Computed values

DFT-r2SCAN predicts that K$_2$ReF$_6$ in P$\bar{3}$m1 has a C44 of 16.68 GPa, a largest single-site spin moment (m$_{max}$) of 2.563 Bohr magnetons, a ν$_H$ of 0.290, an aggregate compressional wave velocity V$_P$ of 3.544 km/s, a polycrystalline transverse sound velocity of 1.929 km/s and an elastic-constant Debye temperature T$_D$ of 260.6 K.

PET-MAD-S 1.6 (machine-learned potential) predicts that CsIBr6 in R-3 has a C44 of 5.12 GPa, a ν$_H$ of 0.272, an aggregate compressional wave velocity V$_P$ of 1.985 km/s, a polycrystalline transverse sound velocity of 1.110 km/s and an elastic-constant Debye temperature T$_D$ of 110.5 K.

In the lab, ScAlO3 (perovskite, Pnma) shows a longitudinal speed of sound of 10.08 km/s (isotropic aggregate) and a transverse speed of sound of 5.72 km/s (isotropic aggregate). MACE-MPA-0 (machine-learned potential) predicts that ScAlO3 in R-3 has a C44 of 83.43 GPa, a ν$_H$ of 0.244, an aggregate compressional wave velocity V$_P$ of 8.414 km/s, a polycrystalline transverse sound velocity of 4.898 km/s and an elastic-constant Debye temperature T$_D$ of 752.9 K.

DFT-r2SCAN gives MgPtSn in F-43m a C44 of 37.17 GPa, a ν$_H$ of 0.343, an aggregate compressional wave velocity V$_P$ of 4.087 km/s, a polycrystalline transverse sound velocity of 1.997 km/s and an elastic-constant Debye temperature T$_D$ of 242.8 K.

MACE-MPA-0 (machine-learned potential) predicts that Mn$_2$Ir$_3$Ge in P$\bar{3}$m1 (at 6 GPa) has a C44 of 55.70 GPa, a ν$_H$ of 0.404, an aggregate compressional wave velocity V$_P$ of 4.807 km/s, a polycrystalline transverse sound velocity of 1.929 km/s and an elastic-constant Debye temperature T$_D$ of 271.3 K.

PET-OMat-S (machine-learned potential) gives TaAl$_2$C$_2$ in P6$_3$/mmc a C44 of 35.83 GPa, a ν$_H$ of 0.292, an aggregate compressional wave velocity V$_P$ of 6.162 km/s, a polycrystalline transverse sound velocity of 3.342 km/s and an elastic-constant Debye temperature T$_D$ of 478.1 K.

MACE-MPA-0 (machine-learned potential) predicts that Ta$_4$CoFe$_3$ in I4/mmm has a C44 of 71.19 GPa, a ν$_H$ of 0.381, an aggregate compressional wave velocity V$_P$ of 4.531 km/s, a polycrystalline transverse sound velocity of 1.990 km/s and an elastic-constant Debye temperature T$_D$ of 275.7 K.

SevenNet-l3i5 (machine-learned potential) gives V$_2$PtPdGa$_2$ in P$\bar{6}$m2 (remark: not the ground state) a C44 of 23.10 GPa and a ν$_H$ of 0.463.

PET-OMAD-S (machine-learned potential) gives Be$_2$Zn$_3$S$_4$Te in R3m a C44 of 32.85 GPa, a ν$_H$ of 0.286, an aggregate compressional wave velocity V$_P$ of 5.461 km/s, a polycrystalline transverse sound velocity of 2.991 km/s and an elastic-constant Debye temperature T$_D$ of 373.5 K.

PET-OMat-S (machine-learned potential) predicts that CuZrP$_2$ in P4/nmm has a C44 of 72.32 GPa, a ν$_H$ of 0.276, an aggregate compressional wave velocity V$_P$ of 6.201 km/s, a polycrystalline transverse sound velocity of 3.449 km/s and an elastic-constant Debye temperature T$_D$ of 463.2 K.

SevenNet-l3i5 (machine-learned potential) gives Mg$_3$BN$_3$ in P4/mmm a C44 of 31.79 GPa, a ν$_H$ of 0.301, an aggregate compressional wave velocity V$_P$ of 8.036 km/s, a polycrystalline transverse sound velocity of 4.286 km/s and an elastic-constant Debye temperature T$_D$ of 642.9 K.

MACE-MPA-0 (machine-learned potential) gives Rh5GaP in P4/mmm a C44 of 75.78 GPa, a ν$_H$ of 0.337, an aggregate compressional wave velocity V$_P$ of 5.658 km/s, a polycrystalline transverse sound velocity of 2.804 km/s and an elastic-constant Debye temperature T$_D$ of 386.6 K.

MACE-MPA-0 (machine-learned potential) predicts that RhCd$_3$Cu$_4$ in I4/mmm (on the lattice of RhAu3Cu4) has a C44 of 82.32 GPa, a ν$_H$ of 0.367, an aggregate compressional wave velocity V$_P$ of 4.542 km/s, a polycrystalline transverse sound velocity of 2.082 km/s and an elastic-constant Debye temperature T$_D$ of 285.6 K.

MACE-MPA-0 (machine-learned potential) gives Nb2Co3Ag2 in R3m a C44 of 33.67 GPa, a ν$_H$ of 0.406, an aggregate compressional wave velocity V$_P$ of 4.393 km/s, a polycrystalline transverse sound velocity of 1.748 km/s and an elastic-constant Debye temperature T$_D$ of 237.6 K.

SevenNet-l3i5 (machine-learned potential) gives PtAl in R-3m (on the lattice of PtCu) a C44 of 31.34 GPa, a ν$_H$ of 0.393, an aggregate compressional wave velocity V$_P$ of 5.159 km/s, a polycrystalline transverse sound velocity of 2.169 km/s and an elastic-constant Debye temperature T$_D$ of 302.8 K.

PET-OMAD-S (machine-learned potential) predicts that TiTa2Ge2 in P4/mbm has a C44 of 114.9 GPa, a ν$_H$ of 0.264, an aggregate compressional wave velocity V$_P$ of 5.101 km/s, a polycrystalline transverse sound velocity of 2.887 km/s and an elastic-constant Debye temperature T$_D$ of 379.4 K.